Calculated properties

Li₂SrTiO₄ [I-42m] by r2SCAN => formation energy -2.9 eV/atom
Ni₃Cu [P4/mmm] by MS2 => formation energy 0.0 eV/atom
Ti₃Pt₂CoAl₃ [P-62m] by r2SCAN+rVV10 => formation energy -0.8 eV/atom
ordered Cs₀.₇₅Rb₁.₂₅Te [Pm] by LDA (remark: doubtful: it includes the strain energy of another functional's geometry) => formation energy -1.0 eV/atom
V₆C₃N [R3] by MACE-MPA-0 (machine-learned potential) => formation energy -0.7 eV/atom
Ca₃Bi₂ [R-3] by r2SCAN => formation energy -1.1 eV/atom; vs measured: Ca3Bi2 (phase not stated): formation enthalpy = -126 kcal/mol (298 K)
AuGaS₂ [P4₂/m] by r2SCAN+rVV10 (remark: doubtful: it includes the strain energy of another functional's geometry) => formation energy -0.5 eV/atom
Mg2ZrZn6 [P6/mmm] by LDA => formation energy -0.2 eV/atom
SrMoO4 [P4/nbm] by PBEsol => formation energy -2.6 eV/atom; vs measured: SrMoO4 (I41/a): formation enthalpy = -370 kcal/mol (298 K)
HfAlSi [P-62m] by SG4 => formation energy -0.6 eV/atom
Rb4AuCl3 [Cmmm] by MACE-MPA-0 (machine-learned potential) => formation energy -1.6 eV/atom
Tm₂In [P6₃/mmc] by PBEsol => formation energy -0.4 eV/atom
Ca₂Mg₂Ag₃AuZn₂ [C2] by BEEF-vdW => formation energy -0.3 eV/atom
ordered Ga₀.₄Al₀.₆As [I-4m2] by PBEsol => formation energy -0.4 eV/atom
Cs₃KBeBi₂ [R3m] by PET-OMat-S (machine-learned potential) => formation energy -0.3 eV/atom
CdMg2S2Se [R3m] by PET-OMAD-S (machine-learned potential) => formation energy -1.1 eV/atom
NaGaSe₂ [I4/mcm] by TM => formation energy -0.9 eV/atom
TiNi₂Si [P6₃/mmc] by AM05 => formation energy -0.8 eV/atom
AsNbO4 [Cmc21] by PBEsol => formation energy -2.0 eV/atom
BaRu₂Sn₂ [I4/mmm] by PBEsol => formation energy -0.2 eV/atom
Ti₂AgAl₈ [P4/mmm] by SCAN (remark: doubtful: it includes the strain energy of another functional's geometry) => formation energy -0.3 eV/atom
KAuF₄ [I4/mcm] by r2SCAN => formation energy -2.0 eV/atom
Na₃Ag₂AuC₆ [C2/m] by MACE-MPA-0 (machine-learned potential) => formation energy 0.3 eV/atom
Al₃In₂P₄Sb [P1] by r2SCAN => formation energy -0.5 eV/atom
Ti₂IrCu₅ [C222] by r2SCAN => formation energy -0.2 eV/atom
TiSnTe [P4/nmm] by PET-OMat-S (machine-learned potential) => formation energy -0.4 eV/atom
VNb₅N₃ [Cm] by r2SCAN => formation energy -1.0 eV/atom
MgSc₂Ta [Cmmm] by HSE06 => formation energy 0.0 eV/atom
Ti₂PtS₄Se₂ [P3m1] by HSE06+D3(BJ) (remark: doubtful: it includes the strain energy of another functional's geometry) => formation energy -1.1 eV/atom
RbLi₂P [R-3m] by PBEsol+D3(BJ) => formation energy -0.6 eV/atom
Na₅Al₂ [R-3m] by optB86b-vdW => formation energy 0.1 eV/atom
SrZrP₂O₈ [C2/m] by MACE-MPA-0 (machine-learned potential) => formation energy -3.0 eV/atom